Computed values

rutile GeO2 (P42/mnm), (100) surface, 8.9 Å film
functional: PBE
VBM depth below vacuum: 8.4 eV